Calculations on Ru dissolved in ScAl (Pm3̄m, No. 221) (Δμ_i ≤ 0 and vacancy E_f ≥ 0 as the only bounds on the rich limits, no limits from other compounds) with r²SCAN (remark: this method missed its lab check; this route is in doubt) yield an equilibrium E_a for Al-vacancy-assisted diffusion from the ground-state site, Sc-rich of 3.24 eV and an equilibrium E_a for Al-vacancy-assisted diffusion from the ground-state site, Al-rich of 4.22 eV.
With PBEsol on r2SCAN geometries, we obtain for Ti dissolved in purple plague (Fm3̄m, No. 225) (Δμ_i ≤ 0 and vacancy E_f ≥ 0 as the only bounds on the rich limits, no limits from other compounds) (remark: the same calculation in r2SCAN missed its lab check) an equilibrium E_a for Al-vacancy-assisted diffusion from the ground-state site, Au-rich of 2.25 eV and an equilibrium E_a for Al-vacancy-assisted diffusion from the ground-state site, Al-rich of 2.93 eV.